{"formula": "hexagonal PdNbS2", "sg": "P63/mmc, #194", "xc": "r²SCAN", "net magnetization [μB per atom]": 0.00}
{"formula": "rhombohedral Cs2KAu3Sb2", "sg": "R-3m, #166", "xc": "r2SCAN+rVV10", "net magnetization [μB per atom]": 0.00}
{"formula": "hexagonal BiBr3", "sg": "P63/mmc, #194", "xc": "r2SCAN+D4", "net magnetization [μB per atom]": 0.00}
{"formula": "BaTeO3", "sg": "P21/m", "xc": "PBE0", "net magnetization [μB per atom]": 0.00}
{"formula": "tetragonal MnPdAu", "sg": "P4/nmm, #129", "xc": "r²SCAN", "net magnetization [μB per atom]": 0.00}
{"formula": "orthorhombic LiFeO2", "sg": "Pnnm, #58", "xc": "HSE06", "net magnetization [μB per atom]": 0.00}
{"formula": "monoclinic RbFe(O2)(S2O6)", "sg": "P2/m, #10", "xc": "HSE06", "net magnetization [μB per atom]": 0.42}
{"formula": "trigonal MgGe2Se3", "sg": "P-3m1, #164", "xc": "r²SCAN", "net magnetization [μB per atom]": 0.00}
{"formula": "monoclinic K2FeO4", "sg": "C2/m, #12", "xc": "r²SCAN", "net magnetization [μB per atom]": 0.00}
{"formula": "monoclinic FeSi2", "sg": "C2/m, #12", "xc": "r²SCAN", "net magnetization [μB per atom]": 0.04}
{"formula": "FeNi3N", "sg": "Pm-3m", "xc": "r²SCAN", "net magnetization [μB per atom]": 0.86, "expt.": "(Fe0.25Ni0.75)4N (alloy, γ' perovskite-type, Pm-3m): saturation moment per atom = 0.678 μB (powder, 80 K, vibrating sample magnetometer)"}
{"formula": "hexagonal Li3Nb3Se2S4", "sg": "P-62m, #189", "xc": "HSEsol", "net magnetization [μB per atom]": 0.00}
{"formula": "cubic HfIr", "sg": "I-43m, #217", "xc": "r²SCAN", "net magnetization [μB per atom]": 0.00}
{"formula": "orthorhombic Hg3Te2At2", "sg": "I212121, #24", "xc": "r2SCAN+rVV10", "net magnetization [μB per atom]": 0.00}
{"formula": "monoclinic Ni3Fe3O8", "sg": "C2/m, #12", "xc": "r²SCAN", "net magnetization [μB per atom]": 0.14}
{"formula": "Mn2TeO6", "sg": "P42/mnm", "xc": "r2SCAN+rVV10", "net magnetization [μB per atom]": 0.00}